Simulation summary

We ran SevenNet-l3i5 (machine-learned potential) on cubic MgYCu₂ [Fm3̄m, #225] and found that its polycrystalline longitudinal elastic wave velocity vl is 4.350 km/s, its S-wave velocity of the polycrystalline material is 2.082 km/s and its Debye temperature ΘD from the average sound velocity is 265.1 K.

We ran r2SCAN meta-GGA on tetragonal Mn₂Ru₄Al₃In₃ [I4/mmm, #139] (same cell size and shape as Mn₂Fe₄Al₃In₃) (remark: without LO-TO splitting) and found that its highest phonon wavenumber at q = 0 (without LO–TO splitting) is 325 cm^-1.

When elpasolite Cs₂LiYBr₆ is calculated with PET-MAD-S 1.6+D3(BJ) (machine-learned potential), the V/N is 33.0 Å3/atom.

We ran DFT (PBEsol) on ZrRuZn2 [P4/mmm] and found that its directionally averaged resistivity–mean free path product is 9.001 10⁻¹⁶ Ω m², its ab-plane ρ × λ is 7.775 10⁻¹⁶ Ω m², its ρ0 × λ (∥ c) is 13.15 10⁻¹⁶ Ω m² and its Poisson's ratio νH in the Hill approximation is 0.375.